DFT results

Within GGA-PBEsol, a neutral Pd vacancy in PdZnAl4 (R-3m) (24-atom cell) is found to have a mean outward shift of the defect site's first shell of neighbours of -0.075 Å and a largest shift of a host atom of 0.189 Å.
A freestanding sheet of MoSeTe (Cm, monoclinic) (1L) was studied in rev-vdW-DF2, where its mean distance to the nearest neighbour equals 2.610 Å, its height between the outermost atoms equals 3.495 Å and its lattice constant a equals 3.421 Å.